First-principles data

| Crystal | Symmetry | Functional | Energy of formation [eV per atom] |
|---|---|---|---|
| ordered Ta0.5Nb0.5VGe0.5Si0.5 | Pm | GGA-PBEsol | -0.56 |